Simulation summary

DFT (r2SCAN) gives CaNiCuZn in R3m a plasma frequency of 5.55 eV, a rms Fermi velocity of 6.76 ×10⁵ m/s, a resistivity times mean free path of 11.2 ×10⁻¹⁶ Ω m², a lowest plasma frequency of 3.44 eV, a highest plasma frequency of 6.35 eV and a resistivity times mean free path along best axis of 8.88 ×10⁻¹⁶ Ω m². DFT (r2SCAN) gives La2Rh in Pnma, no. 62 a plasma frequency of 2.81 eV, a rms Fermi velocity of 3.27 ×10⁵ m/s, a resistivity times mean free path of 21.7 ×10⁻¹⁶ Ω m², a lowest plasma frequency of 2.67 eV, a highest plasma frequency of 3.07 eV and a resistivity times mean free path along best axis of 17.5 ×10⁻¹⁶ Ω m². DFT (r2SCAN) gives YTi2Ni9 in P4/mmm a plasma frequency of 2.81 eV, a rms Fermi velocity of 2.76 ×10⁵ m/s, a resistivity times mean free path of 24.0 ×10⁻¹⁶ Ω m², a lowest plasma frequency of 2.54 eV, a highest plasma frequency of 2.93 eV and a resistivity times mean free path along best axis of 23.5 ×10⁻¹⁶ Ω m². DFT (r2SCAN) gives AlB8Nb2V in P6/mmm, no. 191 a plasma frequency of 5.39 eV, a rms Fermi velocity of 5.96 ×10⁵ m/s, a resistivity times mean free path of 10.5 ×10⁻¹⁶ Ω m², a lowest plasma frequency of 4.90 eV, a highest plasma frequency of 5.62 eV and a resistivity times mean free path along best axis of 9.42 ×10⁻¹⁶ Ω m². DFT (r2SCAN) gives Ir2TiY in Fm-3m, no. 225 a plasma frequency of 4.54 eV, a rms Fermi velocity of 4.09 ×10⁵ m/s, a resistivity times mean free path of 10.7 ×10⁻¹⁶ Ω m² and a spin polarisation of current of 53 %. DFT (r2SCAN) predicts that Hf2CN in P4/mmm has a plasma frequency of 6.55 eV, a rms Fermi velocity of 9.74 ×10⁵ m/s, a resistivity times mean free path of 11.3 ×10⁻¹⁶ Ω m², a lowest plasma frequency of 6.41 eV, a highest plasma frequency of 6.84 eV and a resistivity times mean free path along best axis of 10.7 ×10⁻¹⁶ Ω m². DFT (r2SCAN) gives Ru4TaV3 in R-3m, no. 166 a plasma frequency of 4.02 eV, a rms Fermi velocity of 3.29 ×10⁵ m/s, a resistivity times mean free path of 11.5 ×10⁻¹⁶ Ω m², a lowest plasma frequency of 3.34 eV, a highest plasma frequency of 4.32 eV and a resistivity times mean free path along best axis of 9.86 ×10⁻¹⁶ Ω m². DFT (r2SCAN) predicts that InMn4N2Zn in P-6m2, no. 187 has a plasma frequency of 3.00 eV, a rms Fermi velocity of 3.88 ×10⁵ m/s, a resistivity times mean free path of 23.8 ×10⁻¹⁶ Ω m², a lowest plasma frequency of 2.05 eV, a highest plasma frequency of 3.38 eV and a resistivity times mean free path along best axis of 19.4 ×10⁻¹⁶ Ω m². DFT (r2SCAN) gives N7Zr8 in C2/m, no. 12 a plasma frequency of 3.75 eV, a rms Fermi velocity of 4.85 ×10⁵ m/s, a resistivity times mean free path of 18.5 ×10⁻¹⁶ Ω m², a lowest plasma frequency of 3.41 eV, a highest plasma frequency of 3.97 eV and a resistivity times mean free path along best axis of 16.4 ×10⁻¹⁶ Ω m². DFT (r2SCAN) gives B2Hf3Ir5 in P4/mbm, no. 127 a plasma frequency of 4.92 eV, a rms Fermi velocity of 7.61 ×10⁵ m/s, a resistivity times mean free path of 16.1 ×10⁻¹⁶ Ω m², a lowest plasma frequency of 0.88 eV, a highest plasma frequency of 8.42 eV and a resistivity times mean free path along best axis of 5.56 ×10⁻¹⁶ Ω m². DFT (r2SCAN) predicts that PtIn5 in I4/mcm has a plasma frequency of 4.31 eV, a rms Fermi velocity of 9.51 ×10⁵ m/s, a resistivity times mean free path of 26.7 ×10⁻¹⁶ Ω m², a lowest plasma frequency of 3.31 eV, a highest plasma frequency of 5.83 eV and a resistivity times mean free path along best axis of 16.0 ×10⁻¹⁶ Ω m². DFT (r2SCAN) gives ordered In2.5Ga0.5Sn in Pbam, no. 55 a plasma frequency of 7.51 eV, a rms Fermi velocity of 11.1 ×10⁵ m/s, a resistivity times mean free path of 10.3 ×10⁻¹⁶ Ω m², a lowest plasma frequency of 7.00 eV, a highest plasma frequency of 8.20 eV and a resistivity times mean free path along best axis of 8.62 ×10⁻¹⁶ Ω m².